DFT results

* LaFBr2 (R3m): r²SCAN+D3(BJ) hole mass (harmonic mean over directions) 0.950 m_e